Computed values

Calculations on a (1 0 0)-oriented surface of PdPtGe in P4/nmm, #129 (slab thickness = 3.8 Å) with DFT-r2SCAN yield a specific surface energy of 1.3 J m⁻². With HISS, we obtain for a sheet of Zr3TiSe8 in R-3m (1 layer) (remark: doubtful: this k-mesh is coarse for a metal) an electron affinity χ of 5.2 eV. Calculations on In substituting for V in CV2 in P-3m1 (1 in 18) with DFT-r2SCAN yield a substitutional energy of 3.3 eV. With rVV10, we obtain for a Va_Hf^{0} center (next to 4 S and 2 Se) in Hf3TiS2Se6 in C2/m, #12 (calculated in a cell of 36 atoms) a DOS near E_F (about ±0.4 eV) of 0.382 states/eV per atom. Calculations on a Te_Cl^{0} center in a sheet of SbTeCl (calculated in a cell of 36 atoms) with DFT-r2SCAN yield a separation of the outermost nuclei along the surface normal of 3.590 Å, a mean radial displacement of the defect's first coordination shell (positive outward) of -0.012 Å and a maximum displacement of a host atom from its unrelaxed position of 0.165 Å. With DFT-PBEsol, we obtain for SrCd2Ge2 in I4/mmm, #139 a DOS near E_F (about ±0.4 eV) of 0.365 states/eV per atom. Calculations on a (1 1 0)-oriented surface of NbW2Ge2Si4 in I4mm, #107 (slab thickness = 9.2 Å) with HISS yield a DOS near E_F (about ±0.2 eV) of 0.386 states/eV per atom. Calculations on the (010) surface of ScGaN2 in C2/m (6.2 Å film) with r²SCAN+rVV10 (remark: doubtful: the cells may differ in a second way, such as a distortion that only some of them made, so their differences needn't come from the stated change) yield a specific surface energy of 2.5 J m⁻². Calculations on a neutral Se interstitial in Ga8Te3SeS4 in P1 (32-atom cell, from the pure elements) with PBEsol+D3(BJ) (remark: doubtful: it includes the strain energy of another functional's geometry) yield an E_f of 0.9 eV. With DFT-HSE06, we obtain for HgZn3Se3Te in Pm, #6 a heat of formation of -0.6 eV per atom. With r²SCAN+D3(BJ), we obtain for a Va_Sr^{0} center (site 2 of 2) in Sr3CaF8 in I4/mmm, #139 (vs. pure elements, 48 atoms/cell) an E_f of 15.3 eV. Calculations on LaBiO2Br2 in P4mm, #99 with r²SCAN+D3(BJ) yield a threshold energy for strong absorption (10 per micrometer) of 3.986 eV, a reflectance R at λ = 589 nm of 17.86 %, a n(589 nm) of 2.464, an optical constant k at λ = 589 nm of 0.000, a n(193 nm) of 2.221 and an optical constant k at λ = 193 nm of 1.971.